MnCrI4 [C2/m] | r2SCAN+U+rVV10 | conduction-band mass along the layers 0.82 m_0 | density-of-states mass of conduction electrons 0.56 m_0 | electron effective density of states (Nc) at 300 K 1.1e+19 per cm³ | spacing of the two lowest conduction bands in the spin channel of the CBM 1.59 eV | spin splitting between the conduction band edges 1.63 eV | hole effective mass mh* 0.94 m_0
ScFe6Ga6 [Immm] | r2SCAN | zz component of the Sc electric-field-gradient tensor in its principal axis system -1.46 ×10²¹ V/m² | quadrupole asymmetry parameter for scandium 0.33 | magnitude of e²qQ/h at the Sc site 7.75 MHz | frequency of the uppermost Sc NQR line 1.64 MHz
AgYSb2 [P4/nmm] | r2SCAN | R(450 nm) 46 % | R(550 nm) 46 % | R(633 nm) 47 % | R(650 nm) 47 %
GaSr2SbO6 [P2_1/c] | r2SCAN shifted to the HSE06 gap | refractive index along the b axis at 589 nm 1.96 | n (λ = 589 nm, E nearly ⊥ ab) 1.96 | refractive index at 589 nm for light polarized at 8° to a 1.97